Simulation summary

Within r²SCAN, Cl on Te's site at the Zn core of the 30° Shockley partial in ZnTe (space group F-43m) (Burgers vector 1/6⟨112⟩, line along ⟨110⟩, glide plane (111), core structure: glide set, unreconstructed, one defect per 17.3 Å of line) is found to have a nearest-neighbor distance of Cl at the dislocation core, charge state -1 of 2.41 Å, a Löwdin atomic charge of Cl at the dislocation core (defect charge state -1) of -0.66 e, a distance of the lowest-energy site from the dislocation core centre, charge state -1 of 2.7 Å and a percentage excess in Voronoi volume, in the pristine core, at its preferred site in charge state -1 of 2.3 %.